Formula  Space group  Theory  Heat of formation [eV atom⁻¹]  experiment
PbBrCl3  C2/m  r²SCAN+rVV10  -0.9  -
Dy2MgO2Cl4  P-4m2, #115  r²SCAN+rVV10  -3.0  -
CsAuSe  P63/mmc  r²SCAN+rVV10  -0.8  -
LaIn2I5  P21/m, #11  r²SCAN+rVV10  -1.1  -
WNiSi  P3m1, #156  r²SCAN  0.0  -
calcium carbide  Immm, #71  PBE  0.2  CaC2 (I4/mmm): formation enthalpy -62.7 kJ/mol (298 K)
PbHB2O4F  P1  r²SCAN+rVV10  -2.2  -
Na3In(PO4)2  P21/c, #14  r²SCAN  -2.4  -
RbAsS2  Cc, #9  rev-vdW-DF2  -0.7  -
SrAu4Zn  Cmmm, #65  r²SCAN+rVV10  -0.5  -
Ba2HfTiO6  P4mm  r²SCAN  -3.5  -
PaTcBN  P4/nmm, #129  r²SCAN  -0.9  -
Os2PtBe  F-43m, #216  r²SCAN  0.4  -
NaSrNiGa  Cmcm, #63  r²SCAN  -0.2  -
La2MgBe2Si4  Cmmm  PBEsol  -0.3  -
Tc4MnFeGe2  P4/mmm, #123  r²SCAN  -0.2  -
LiMgGa3As4  P63mc, #186  HSE06+D3  -0.5  -
Zr3MoSb2  P-4m2, #115  PBEsol  -0.6  -
Ba2C6As  P-3m1, #164  r²SCAN+rVV10  -0.4  -
aluminum iodide  Pnma, #62  r²SCAN+rVV10  -0.7  AlI3 (P21/c): formation enthalpy -313.8 kJ/mol, or -0.8131 eV/atom (298 K)
MgSi(PO4)2  C2/m, #12  r²SCAN  -2.6  -
InGeCl3  R3m, #160  r²SCAN+rVV10  -0.9  -
Rb2(N3)(OCN)  Fmm2, #42  r²SCAN+rVV10  -0.7  -
NaLi3I4  Pca21, #29  r²SCAN  -1.4  -